When the etch step CCl4(g) → CCl3 (near the surface, with no covalent bond to it) + Cl (on 2 Hf), where the CCl3 is held as a cation (CCl4 breaking its C-Cl bond) on bare m-HfO₂(001) surface (cell area 1.06 nm²) is calculated with r2SCAN+rVV10 (remark: the surface is metastable, as it has a lower form), the r(Cl-C) at the TS, bond broken is 2.72 angstrom and the lower bound on the imaginary frequency of the transition state is 93 cm^-1.